First-principles data

We ran PBEsol on HSE06 geometries on N on O's site next to a vacancy of O in cubic Y2O3 (Ia-3) (charge +2, spin 1/2, about C1 symmetry, nucleus: Y with 5 O at 2.22 to 2.34 Å and 1 N at 2.39 Å, 2.39 Å from the atom with the most spin) (remark: the isotropic part lacks core polarization) and found that its isotropic part of the ⁸⁹Y hyperfine tensor is 5.03 MHz and its Y-89 axial HFCC b (A∥ = a_iso + 2b) is -0.64 MHz.

When the complex formed by Hf-site Ta and Hf-site Y in hafnium dioxide (HfO2) (Pca2_1, orthorhombic) (charge -1, spin 1/2, about C1 symmetry, nucleus: Y with 7 O at 2.19 to 2.35 Å, part of the defect, 3.7 Å from the atom with the most spin) is calculated with r2SCAN on HSE06 geometries (remark: hardly checked against measurements for such a metal; the electron may be partly the host's own; the isotropic part lacks core polarization), the isotropic part of the ⁸⁹Y hyperfine tensor is -0.11 MHz and the Y-89 axial HFCC b (A∥ = a_iso + 2b) is -0.09 MHz.